Compound	Space group	Case	Functional	High-frequency dielectric constant ε_∞ used in the AMSET calculation
HgZn3Sb8	P21	temperature: 600, bands: hse06, carriers: electrons, doping: 19	perturbation theory (r²SCAN)	13.9
FeAsP	Pmn21	temperature: 900, bands: hse06, carriers: holes, doping: 19	perturbation theory (r²SCAN)	20.3